First-principles data

[optB86b-vdW] bilayer of GaSe-type GaInS2 (S-Ga-In-S from the bottom) on ZrS2 in AbC AccA stacking, stacking notation starts at the bottom, capitals mark anions, common in-plane lattice imposed on the layers (remark: not checked against measurements): valence band maximum relative to the vacuum above = -6.678 eV, conduction band minimum relative to the vacuum above = -5.793 eV
[r2SCAN on r2SCAN+rVV10 geometries] unsupported 6-cation-layer (010) slab cleaved from ferroelectric o-Hf0.5Zr0.5O2 (Pca21), polar axis c, Hf and Zr in alternate planes, 2×1 cell, bare, doped with 1 Si for Hf per 53 Å² cell, dopants in the outermost cation layer (remark: not checked against measurements): solution energy (taking up α-cristobalite and giving off monoclinic HfO2) = -0.205 eV per Si, change on doping in the vacuum-level step (face near the dopants minus far face) = -0.16 eV
[PBEsol on rescaled r2SCAN geometries] orthorhombic ZrSi2 (zirconium silicide) [Cmcm, no. 63], B hopping between interstitial positions, host Si pushed off its site and replaced by B in the relaxed initial state (remark: not checked against measurements; an unconverged hop may be higher): migration barrier for diffusion along [001] (without zero-point energy) = 1.01 eV, migration barrier for diffusion along [001] (with zero-point energy from r2SCAN) = 1.00 eV
[HSE06 on r2SCAN+rVV10 geometries] unsupported 3-cation-layer (111) slab cleaved from ferroelectric o-ZrO2 (Pca21), polar axis along c, 4 H2O adsorbed on each surface and 1 H⁺ transferred from the positive to the negative surface per 46 Å² cell (remark: not checked against measurements; some molecules are loosely bound and turn easily; sensitive to the arrangement of H; the k-mesh can miss a band edge): electron affinity (polarization's positive face) = 1.39 eV, electron affinity (polarization's negative face) = 0.66 eV